First-principles data

[r²SCAN+D3(BJ)] cubic Ir₂CuSn (Fm3̄m): volume per atom = 15 Å3/atom
[DFT (PBEsol)] trigonal RbSnSb (P3m1): volume per atom = 38 Å3/atom
[Stillinger-Weber (force field)] trigonal ordered Cd₀.₇₅Zn₀.₂₅Se₀.₅Te₀.₅ (P3m1): volume per atom = 29 Å3/atom
[DFT-LDA] HfRh2Ni (P4/mmm): volume per atom = 14 Å3/atom